DFT results

PBEsol gives the (100) surface of KH2N (P42/ncm) (5.0 Å film) an electron affinity (EA) of 1.42 eV.